Calculated properties

Crystal, Symmetry, Theory, Average Co-site bond length (6 nearest neighbors) [angstrom]
monoclinic Pd2CoPtGe4, Pm, GGA-PBEsol, 2.428